Computed values

DFT-r2SCAN gives Tl₄Ca₃F₁₀ (space group I4/mmm) a mean Bader atomic volume of thallium of 29.8 Å^3, a mean Bader atomic volume of calcium of 11.1 Å^3 and a mean Bader atomic volume of fluorine of 15.8 Å^3.
r²SCAN+rVV10 predicts that P₂Te₂S₉ (space group Cc) has a mean Bader atomic volume of phosphorus of 10.2 Å^3, a mean Bader atomic volume of tellurium of 23.7 Å^3 and a mean Bader atomic volume of sulfur of 27.4 Å^3.
r²SCAN+rVV10 gives Au₂GeS₃ (space group Cmc2₁) a mean Bader atomic volume of gold of 25.0 Å^3, a mean Bader atomic volume of germanium of 13.1 Å^3 and a mean Bader atomic volume of sulfur of 25.1 Å^3.
DFT-r2SCAN gives CaCuIn₆ (space group P4/mmm) a mean Bader atomic volume of calcium of 17.4 Å^3, a mean Bader atomic volume of copper of 17.1 Å^3 and a mean Bader atomic volume of indium of 27.7 Å^3.
DFT-r2SCAN predicts that Rb2Mg3HgF12 (space group R-3m) has a mean Bader atomic volume of rubidium of 29.1 Å^3, a mean Bader atomic volume of magnesium of 4.4 Å^3, a mean Bader atomic volume of mercury of 14.4 Å^3 and a mean Bader atomic volume of fluorine of 15.8 Å^3.
DFT-r2SCAN predicts that Ag₅Ga₂ (space group C2/c) has a mean Bader atomic volume of silver of 17.4 Å^3 and a mean Bader atomic volume of gallium of 15.6 Å^3.
r²SCAN+U gives AcMnGeO₅ (space group C2/c) a mean Bader atomic volume of manganese of 8.4 Å^3, a mean Bader atomic volume of actinium of 20.7 Å^3, a mean Bader atomic volume of germanium of 7.9 Å^3 and a mean Bader atomic volume of oxygen of 13.9 Å^3.
DFT-r2SCAN gives CuAu₁₂Al₆ (space group R-3) a mean Bader atomic volume of copper of 11.4 Å^3, a mean Bader atomic volume of gold of 22.6 Å^3 and a mean Bader atomic volume of aluminum of 6.7 Å^3.